Calculated properties

Li4FeO5 [P-1]; DFT (r2SCAN); maximum atomic magnetic moment μ_max 2.23 Bohr magnetons; volume magnetization μ0M 0.00 T; magnetic energy difference ΔE = E_other − EFM (lowest-energy other order) -29 meV per magnetic atom
Rb2ZnS2 [Ibam]; hybrid DFT (HSE06); computed Eg^dir 3.66 eV
TmMg3 [P63/mmc]; DFT (r2SCAN) (remark: 4f moments left out); net magnetic moment μ 0.0 μ_B/atom
YCu3S3 [R-3]; r²SCAN+D4; heat of formation -1.0 eV per atom
BeAl2SeS3 [Imm2]; DFT (PBE); net magnetic moment μ 0.0 μ_B/atom
HgBeF4 [I41/amd]; hybrid DFT (HSE06); computed Eg^dir 5.25 eV
Na2HgHfF8 [I-4]; DFT (r2SCAN); heat of formation -3.1 eV per atom
Ag2PSe3 [P312]; hybrid DFT (HSE06); computed Eg^dir 1.47 eV
Al2VO4(PO4) [Amm2]; r²SCAN+U; mass density 3.57 g/cm3; energy relative to the most stable decomposition products 62 meV atom⁻¹
SrCdHf2O6 [Pmn21]; G0W0 with spin-orbit coupling; computed Eg 4.9 eV
Mn4Co3Al [Amm2]; DFT (r2SCAN); average volume per atom 12 Å3/atom
Pa3Rh3Sb4 [I-43d]; r²SCAN+rVV10; B0 143 GPa